Computed values

When the (311) surface of Cu3Ge (Pm-3m) (5.5 Å film) is calculated with r2SCAN, the average nearest-neighbor distance is 2.455 Å, the film thickness (nucleus to nucleus) is 4.325 Å and the shortest interatomic contact is 2.427 Å. We ran PBEsol on a film, in (010) orientation, of AlGa2Ru3 (parent-cubic {110} orientation, thickness of about 13 Å, with replacement of the outermost gallium by indium) and found that its average nearest-neighbor distance is 2.580 Å, its z_max − z_min of the atomic positions is 11.68 Å and its distance from a substituted site to the nearest host atom in the film is 2.697 Å. When a film, in (100) orientation, of AgNiZn4 (~13 Å thick ({001} of the parent tetragonal lattice), outermost Zn replaced by Cd) is calculated with PBEsol, the average nearest-neighbor distance is 2.564 Å, the z_max − z_min of the atomic positions is 12.06 Å and the distance from a substituted site to the nearest host atom in the film is 2.697 Å. We ran HSE06 on the (110) surface of α-MnO2 (20.6 Å thick layer) (remark: not the ground state) and found that its average nearest-neighbor distance is 1.860 Å, its film thickness (nucleus to nucleus) is 19.78 Å and its shortest interatomic contact is 1.800 Å. When the (11-20) surface of BiCl6CoRb (#149) (6.7 Å thick layer) is calculated with HSE06, the average nearest-neighbor distance is 2.462 Å, the film thickness (nucleus to nucleus) is 8.293 Å and the shortest interatomic contact is 2.247 Å. When the (100) surface of AsCuIn2Se2 (#119) (4.2 Å thick layer) is calculated with r2SCAN, the average nearest-neighbor distance is 2.483 Å, the film thickness (nucleus to nucleus) is 4.380 Å and the shortest interatomic contact is 2.393 Å. We ran PBEsol on a film, in (0001) orientation, of NbNi3 (roughly 13 Å in thickness, outermost Nb sites occupied by Ta) and found that its average nearest-neighbor distance is 2.508 Å, its z_max − z_min of the atomic positions is 10.58 Å and its distance from a substituted site to the nearest host atom in the film is 2.539 Å. When the (10-10) surface of Hf6P2Pt (#189) (19.0 Å thick layer) is calculated with r2SCAN, the average nearest-neighbor distance is 2.695 Å, the film thickness (nucleus to nucleus) is 17.45 Å and the shortest interatomic contact is 2.593 Å.